Computed values

amorphous In-Zn oxide (In:Zn = 2:1), In atom (bonded to 6 O; 3.69 Å from the defect) at interstitial H (charge -1; as H on metal; nearest metals Zn at 1.9 Å, In at 2.0 Å, Zn at 2.1 Å, Zn at 2.8 Å and In at 3.3 Å) by r2SCAN meta-GGA (remark: not checked against measurements; a learned potential made the glass; usually not the lowest form at this charge; without the cell's charged background, about 0.2 eV higher per unit of positive charge; with the core hole its sign may differ) → initial-state chemical shift of the In 1s binding energy from its mean in the defect-free film -0.08 eV, initial-state In 1s core-level binding energy shift relative to the same atom in the defect-free structure -0.12 eV
corundum (Al2O3), nearest-neighbor Zn_{Al}–Si_{Al} pair, charge 0, atom: Zn with 6 O at 1.91 to 2.25 Å, part of the defect by HSE06 ΔSCF on r2SCAN geometries (remark: such values missed their lab check, which had only other elements) → Zn 2p core-level binding energy shift relative to substitutional Zn on the Al site in charge state -1 0.60 eV
zinc blende CSi, nearest-neighbor v_{Si}–P_{Si} pair, 3C polytype, charge 0, spin 3/2, about Cs symmetry, nucleus: Si with 4 C at 1.84 to 1.90 Å, 3.72 Å from the atom with the most spin, mean of 2 alike by HSE06 hybrid DFT → spin density integrated over the atom's Voronoi cell 0.008 electrons, PAW-sphere s spin population of the atom -0.003 electrons, p-projected spin magnetization within the atom's PAW sphere -0.007 electrons, d-orbital spin population in the atom's PAW sphere 0.010 electrons
H-terminated Si(110) (one H per top Si atom) with 3.2 HCl per nm² adsorbed, removal of one surface atom as SiHCl2(g), 1.25 nm² cell by RPBE//r2SCAN+rVV10 (remark: not checked against measurements; a rebuilt layer, which a real surface needn't reach; an upper bound) → ΔE_rem (minimum over sites found, any ligands supplied by the surface) 2.52 eV
reaction of H3PO4 with Ge(OH)–OGeOH (model compound for GeO) that cleaves the Ge–O linkage in aqueous solution, 3 further explicit waters, etchant at 1 mol/L, associative path by B3LYP-D4/C-PCM (remark: this method missed its lab check; counts from a minimum that may not be reached; rough, as its top isn't a saddle) → rise in G at 25 °C evaluated between the same two points as the ωB97M-V barrier 26.1 kJ mol⁻¹
SiH3SiH2 adsorbed on Ni/Si-terminated NiSi(111) precovered with 1.3 iPr-amd per nm², 1.54 nm² cell, iPr-amd: N,N'-diisopropylacetamidinate by RPBE//rev-vdW-DF2 (remark: the same calculation in rev-vdW-DF2 missed its lab check on clean surfaces; the clean surface's cell may differ in width) → ΔΔE_ads vs. clean surface (positive = weaker binding) 0.62 eV
amorphous InGaZnO_x (In/Ga/Zn molar ratio 5/1/6), O atom (neighbours Zn at 1.90 Å (which has 3 O), Zn at 1.95 Å (4 O), Zn at 1.98 Å (4 O), Zn at 2.09 Å (4 O); 2.61 Å from the defect) at an O vacancy (charge +2; the missing O was bonded to 2 In and 2 Zn; nearest metals Zn at 2.1 Å, In at 2.2 Å, In at 2.6 Å, Zn at 2.8 Å and Zn at 3.1 Å), 1 eV broadening, energy scale calibrated to ZnO's measured peak by r2SCAN with half a core hole (remark: such values missed their lab check; a learned potential made the glass) → O K-edge onset energy (σ = 0.25 Mb) 531.97 eV, E_centroid (O K-edge XAS, 528–548 eV) 538.65 eV, 1st peak energy in O K-XANES (of 2 peaks) 535.6 eV, O K-edge XAS peak position (peak 2 of 2) 538.8 eV
amorphous Ga-Zn oxide (Ga:Zn = 1:1), Zn atom (neighbours O at 1.90, 1.97 and 2.05 Å; H at 1.65 Å; nearest metal Zn at 2.99 Å; 1.65 Å from the defect) at interstitial H (charge -1; as H on metal; nearest metals Zn at 1.6 Å, Zn at 1.8 Å, Ga at 2.8 Å, Zn at 2.9 Å and Zn at 2.9 Å) by LAK on r2SCAN geometries (remark: such values missed their lab check; a learned potential made the glass; usually not the lowest form at this charge) → C_Q (e²qQ/h) of ⁶⁷Zn 15.1 MHz, ηQ 0.59
CHf in Fm-3m, cubic, in tension along [100], other stresses relaxed by DFT (PBEsol) (remark: the same calculation in r2SCAN missed its lab check; in r2SCAN an instability sets in before the peak) → theoretical tensile strength, taken at the first true-stress peak 36.1 GPa
an N vacancy with added O near the interface of SiO2 on Si3N4, 0.7 Å into the amorphous Si3N4 from interface 1 by HISS (remark: one site in one model; a metastable level in HSE06; the same calculation in HSE06 missed its lab check) → (+1/0) charge transition level above the VBM of amorphous Si3N4 4.00 eV, (0/-1) charge transition level above the VBM of amorphous Si3N4 3.78 eV
Ge(111) with one H on every top Ge atom after H→Br exchange of 4.8 per nm², removal of one surface atom as GeBr(g), 1.25 nm² cell by HSE06//r2SCAN+rVV10 (remark: not checked against measurements; an upper bound) → ΔE_rem (minimum over sites found, any ligands supplied by the surface) 4.59 eV
an extra Ir atom in amorphous Al2SiO5, charge -1, Fermi level at mid-gap, mean over cells' lowest sites by DD-PBE0 on r2SCAN geometries (remark: not checked against measurements; a learned potential made the glass) → E_sol (ref. free Ir atom) -0.89 eV
alpha-AlF3 (01-12), 6-fold coordinated site, reaction Al* + 3 F* + 3 Hacnac(g) → Al vacancy + Al(acnac)3(g) + 3 HF(g) (acnac = 4-iminopent-2-en-2-olate) at a top Al atom (originally bonded to 6 F), 1.92 nm² cell by rev-vdW-DF2//r2SCAN+rVV10 (remark: r2SCAN+rVV10 missed its lab check on which materials etch) → overall reaction energy per atom removed 4.62 eV
monoclinic HfO2 in P21/c, Al on Hf's site next to W on Hf's site, charge 0, spin 1/2, about C1 symmetry, nucleus: O with 1 W at 1.96 Å and 2 Hf at 2.13 to 2.17 Å, 1.96 Å from the atom with the most spin by r2SCAN on HSE06 geometries (remark: in a test radical the isotropic part was over 25% off the all-electron value) → ¹⁷O hyperfine coupling (Axx + Ayy + Azz)/3 -3.21 MHz, anisotropic ¹⁷O hyperfine coupling constant b (A∥ = a + 2b) -7.11 MHz
amorphous Ga-Zn oxide (Ga:Zn = 1:5), Zn atom (bonded to 4 O at 2.01 to 2.07 Å), defect-free, quenched sample 4 by HSE06 on r2SCAN geometries (remark: such values missed their lab check; a learned potential made the glass) → C_Q (e²qQ/h) of ⁶⁷Zn -16.7 MHz
near-interface Ge dangling bond with three Ge back-bonds at SiO2/Ge(001), 0.7 Å into the Ge from interface 1, total charge 0, reaction: Ge• + NH3 → Ge-NH2 + H by r2SCAN+rVV10 + transition-state theory with a kT/h prefactor (remark: one path at one site in one model; the released atom ends up bonded, not free; the bonds that change differ from those named; the end differs between HSE06 and r2SCAN; not checked against measurements) → common logarithm of the zero-point-corrected back-reaction rate in s⁻¹ at 125 °C 2.7, common logarithm of the zero-point-corrected back-reaction rate in s⁻¹ at 400 °C 7.1
Si–H bond scission by F⁻(aq) in the silicon model cluster SiH(SiH3)2–H, 6 further explicit waters, etchant at 1 mol/L, associative path by ωB97M-V/SMD//B3LYP-D4 (remark: this method missed its lab check) → ΔE_elec of the reactant complex vs. separated reactants -23.9 kJ mol⁻¹, electronic energy of TS1 (Si–F bond formation) relative to the isolated reactants 4.6 kJ mol⁻¹, Eel(adduct intermediate) − Eel(separated reactants) 0.5 kJ mol⁻¹, ΔEel(TS2, Si–H cleavage + H transfer) vs. separated reactants 60.3 kJ mol⁻¹, electronic energy of the product complex relative to the isolated reactants -45.3 kJ mol⁻¹
amorphous Ga-Zn mixed oxide with a molar Ga-to-Zn ratio of 5:1, Ga atom (neighbours O at 1.82, 1.83, 1.86 and 1.88 Å; nearest metal Ga at 2.82 Å; 1.96 Å from the defect) at an O vacancy (charge +2; the missing O was bonded to 3 Ga; nearest metals Ga at 2.0 Å, Ga at 2.1 Å, Ga at 2.7 Å, Ga at 2.7 Å and Zn at 3.2 Å) by r2SCAN ΔSCF (remark: not checked against measurements; a learned potential made the glass; without the cell's charged background, about 0.2 eV higher per unit of positive charge) → gallium 2p core-level binding energy minus its mean value in the film without defects 0.23 eV
gas-phase protolysis Pt(MeCp)(CH3)3 + (CH3)2NNH2 → Pt(CH3N(CH3)NH)(MeCp)(CH3)2 + CH4 by PBE0-D3(BJ)//ωB97X-D3(BJ) (remark: the same calculation in ωB97M-V missed its lab check on transition metals' reaction enthalpies) → molar reaction enthalpy ΔrH at T = 298 K 4.7 kJ mol⁻¹
Zr(NEtMe)4 adsorbed on bare Ti(0001), coverage 0.64 per nm², intact by r2SCAN+rVV10 (remark: this method missed its lab check; may include a change of the slab's magnetic state; the slab's magnetism is unchecked; the slab's magnetism is probably much exaggerated; at best metastable, as a reacted form is lower in r2SCAN+rVV10) → electronic adsorption energy ΔE_ads, exothermic negative -3.21 eV
zinc-blende AlP in F-43m, interstitial F, charge -1 by HSE06 hybrid DFT (remark: rough, as an atom is too loosely held to be harmonic) → longitudinal force constant ΦL(F–Al) for the 2 Al atoms nearest to F 0.0 eV/Å², F–Al stretching force constant for the 3rd to 4th nearest Al atoms -1.5 eV/Å², F–P stretching force constant for the nearest P atom 3.4 eV/Å², radial force constant kr between F and each of the 2nd to 5th closest neighbouring P atoms 2.5 eV/Å², F–P stretching force constant for the 6th nearest P atom 1.7 eV/Å²
NZr in Fm-3m, cubic, Ta on Zr's site at the coherent twin boundary through the cations on (111) by PBEsol on r2SCAN geometries (remark: not checked against measurements) → segregation energy at the site closest to the fault plane (negative = bound) -0.115 eV
diamond (C), Zn_{C}, charge +1, spin 3/2, about Td symmetry, nucleus: C with 3 C at 1.50 Å and 1 Zn at 1.82 Å, with the most spin, mean of 4 alike by PBEsol on HSE06 geometries → carbon-13 contact hyperfine coupling 9.03 MHz, axial component b of the carbon-13 hyperfine tensor (A∥ = a + 2b) 12.7 MHz, spin density integrated over the atom's Voronoi cell 0.320 electrons
AlH(CH3)2 on Al-terminated Al3Ta(110) with 7.2 Br atoms per nm² preadsorbed, 1.4 nm² cell by RPBE//rev-vdW-DF2 (remark: the same calculation in rev-vdW-DF2 missed its lab check on clean surfaces; the surface itself rearranges; the layer rearranges into a lower form than its reference; may include a further rebuilding of the surface; it binds differently on the clean surface) → ΔΔE_ads vs. clean surface (positive = weaker binding) 0.66 eV